DFT results

Crystal	Case	Method	Mean length of the Ge atom's bonds to the host (in the top atomic layer) [Å]	Mean length of the Ge atom's bonds to the host (in the second atomic layer) [Å]	Mean length of the Ge atom's bonds to the host (in the third atomic layer) [Å]	Mean length of the Ge atom's bonds to the host (in the fourth atomic layer) [Å]	Mean length of the Ge atom's bonds to the host (in the sixth atomic layer) [Å]
clean GaSb(110)	neutral Ge atom on Ga's site, 1.58 nm² cell	r2SCAN+rVV10	2.66	2.71	2.70	2.71	2.72